First-principles data

| formula | symmetry | case | functional | remark | substitution energy [eV] |
|---|---|---|---|---|---|
| monoclinic Cu2SiS3 | Cc | Mo substituting for Si, 1 in 6 | LDA | doubtful: it includes the strain energy of another functional's geometry | 1.45 |
| CaH2PbO2Br2 | Cm | Cl substituting for Br (site 2 of 2), 1 in 8 | r2SCAN | - | -0.30 |
| In5GaAs6 | P3m1 | P substituting for As (site 6 of 6), 1 in 18 | r²SCAN+D3(BJ)-ATM | - | 0.00 |
| rhombohedral intermetallic SrCa2Mg9 | R-3m | yttrium substitutional on calcium (Y_Ca), 1 in 8 | AM05 | doubtful: it includes the strain energy of another functional's geometry | 0.12 |
| monoclinic Sc3As2Se | C2/m | germanium substitutional on arsenic (Ge_As), 1 in 10 | MACE-MPA-0 (machine-learned potential) | - | 1.18 |
| A15 Nb3Ge | - | manganese substitutional on niobium (Mn_Nb), 1 in 24 | PET-OMat-S (machine-learned potential) | - | 0.53 |
| MgPt2Zn2Ga2 | R-3m | Ni substituting for Pt, 1 in 8 | optB88-vdW | doubtful: it includes the strain energy of another functional's geometry | 1.02 |
| TaSn4S7Se3 | P3m1 | In substituting for Sn (site 3 of 4), 1 in 12 | r²SCAN+D3(BJ) | - | 0.18 |